Computed values

[ωB97M-V//r2SCAN+rVV10] adsorbed TiF4 on a fluorinated monoclinic HfO2 (-111) surface carrying 18.3 F atoms per nm², intact molecule, surface coverage 0.76 nm^-2 (remark: not checked against measurements; the surface is metastable, as it has a lower form; a bond of the surface opens): binding energy to the surface (negative if bound) = -0.99 eV
[CCSD(T)-corrected RPA+rSE//r2SCAN+rVV10] NH3 on α-SiO2(0001) (quartz) with 9.7 F/nm², intact molecule, surface coverage 0.70 nm^-2 (remark: not checked against measurements): binding energy to the surface (negative if bound) = -0.56 eV
[r2SCAN+rVV10] benzene adsorbed on bare Si(100), with buckled dimers (p(2×2)), intact molecule, surface coverage 0.85 nm^-2 (remark: this method missed its lab check): binding energy to the surface (negative if bound) = -1.77 eV
[rev-vdW-DF2//r2SCAN+rVV10] CHF3 on a-Al2O3 with 7.2 F per nm², intact molecule, surface coverage 0.90 nm^-2 (remark: not checked against measurements; one small patch, and a learned potential made the glass; the surface is metastable, as it has a lower form): binding energy to the surface (negative if bound) = -0.61 eV
[rev-vdW-DF2//r2SCAN+rVV10] SiPh(OMe)3 adsorbed on hydroxylated anatase TiO2(001), with 4.7 terminal OH per nm², coverage 0.39 per nm², intact (remark: not checked against measurements; the real surface's reconstruction is left out): binding energy to the surface (negative if bound) = -1.13 eV
[r2SCAN+rVV10] HCl adsorbed on amorphous Si3N4 with 4.3 F and 4.3 NH per nm², coverage 0.86 per nm², intact (remark: not checked against measurements; one small patch, and a learned potential made the glass; the surface is metastable, as it has a lower form): binding energy to the surface (negative if bound) = -0.48 eV
[optB88-vdW//rev-vdW-DF2] SiH3N(CH3)2 adsorbed on the Si-terminated HfSi(210) surface (b < c < a) (remark: the same calculation in rev-vdW-DF2 missed its lab check): ΔE_ads (negative for stable adsorption) = -1.76 eV, formation energy ΔEf with respect to gaseous CH4, NH3, SiH4 and H2 = -0.19 eV
[ωB97M-V//r2SCAN+rVV10] ZrCl4 on an isolated monolayer of MoS2, intact molecule, surface coverage 0.72 nm^-2 (remark: not checked against measurements): binding energy to the surface (negative if bound) = -0.55 eV
[RPBE//rev-vdW-DF2] CF4_ads on iridium (111) (remark: the same calculation in rev-vdW-DF2 missed its lab check): ΔE_ads (negative for stable adsorption) = 0.09 eV, formation energy referenced to gas-phase HF, CH4 and H2 = 3.06 eV
[rev-vdW-DF2//r2SCAN+rVV10] ClF3 adsorbed on unsupported graphene, intact molecule, surface coverage 0.77 nm^-2 (remark: not checked against measurements): binding energy to the surface (negative if bound) = -0.40 eV
[r2SCAN+rVV10//rev-vdW-DF2] MoBr4 adsorbed on Mo(110) (remark: the same calculation in rev-vdW-DF2 missed its lab check; some starts fell apart, so it may be short-lived): ΔE_ads (negative for stable adsorption) = -6.63 eV, ΔEf (vs. Mo(s), HBr(g), H2(g)) = -7.85 eV
[rev-vdW-DF2] GaEt3 adsorbed on TiN(111), with a full layer of NH in the places of the next N, intact molecule, surface coverage 1.08 nm^-2 (remark: not checked against measurements; an idealized termination): binding energy to the surface (negative if bound) = -0.73 eV
[r2SCAN+rVV10] SiCl4 on Co(0001) with every fcc hollow filled by H, intact molecule, surface coverage 1.19 nm^-2 (remark: not checked against measurements): binding energy to the surface (negative if bound) = -0.42 eV
[RPBE-D3//r2SCAN+rVV10] NF3 adsorbed on hydroxylated hexagonal La2O3(0001), with 10.0 OH per nm², coverage 0.83 per nm², intact (remark: not checked against measurements; one of several forms of this termination; the surface is metastable, as it has a lower form; at best metastable, as a reacted form is lower in r2SCAN+rVV10): binding energy to the surface (negative if bound) = -0.12 eV
[rev-vdW-DF2] N2_ads on ruthenium (0001) (remark: this method missed its lab check): ΔE_ads (negative for stable adsorption) = -0.74 eV, formation energy relative to NH3(g) and H2(g) = 0.95 eV
[HSE06-D3//r2SCAN+rVV10] CO2 adsorbed on Si0.5Ge0.5(100)-(2×1), with one H on each dimer atom, coverage 0.82 per nm², intact (remark: not checked against measurements; one random arrangement of the alloy): binding energy to the surface (negative if bound) = -0.20 eV
[r2SCAN+rVV10//rev-vdW-DF2] Mo((CH3)3CN)2(N(CH3)2)2 adsorbed on Si-terminated tetragonal MoSi2(112) precovered with 15.7 Si per nm², periodic surface cell of 1.65 square nanometres (remark: the same calculation in rev-vdW-DF2 missed its lab check on clean surfaces; the surface itself rearranges; the layer rearranges into a lower form than its reference; the search may have missed a lower arrangement of the layer; the layer is metastable): ΔE_ads (negative for stable adsorption) = -3.34 eV
[rev-vdW-DF2] Rh(CH2CHCH2)3 adsorbed on Rh(111) already carrying 1.9 CH2CHCH2 adsorbates per square nanometre, periodic surface cell of 1.57 square nanometres (remark: this method missed its lab check on clean surfaces): ΔE_ads (negative for stable adsorption) = -1.08 eV
[RPBE-D3//r2SCAN+rVV10] clean amorphous InGaZnO4 with adsorbed RuO4, intact molecule, surface coverage 0.86 nm^-2 (remark: not checked against measurements; one small patch, and a learned potential made the glass): binding energy to the surface (negative if bound) = -0.33 eV